Calculated properties

Q: What does r2SCAN meta-GGA give for trigonal MoW2O9 [P-3m1] (remark: doubtful: the cell and its end members may not have kept one structure)?
A: The formation energy referenced to the Pm-3m phases of WO3 and MoO3 is 1.417 meV atom⁻¹.